Simulation summary

| Formula | Space group | Case | Theory | Isotropic ¹⁷O hyperfine constant A_iso [MHz] | ¹⁷O axial hyperfine parameter b with A∥ = a + 2b [MHz] | ¹⁷O quadrupole coupling constant [MHz] | Atomic spin population (Voronoi partitioning) [electrons] |
|---|---|---|---|---|---|---|---|
| α-quartz SiO2 | P3221, trigonal | Mg-C pair (Mg_{Si}–C_{O}), charge -1, spin 1/2, about C1 symmetry, nucleus: O with 2 Si at 1.60 to 1.65 Å, 2.83 Å from the atom with the most spin | DD-PBE0 on HSE06 geometries | -5.65 | -1.32 | -6.05 | 0.008 |
| monoclinic HfO2 | P21/c | interstitial O, charge +1, spin 1/2, about C1 symmetry, nucleus: O with 1 O at 1.38 Å and 3 Hf at 2.17 to 2.34 Å, 1.38 Å from the atom with the most spin | DD-PBE0 on HSE06 geometries | -16.9 | -29.5 | -15.6 | 0.143 |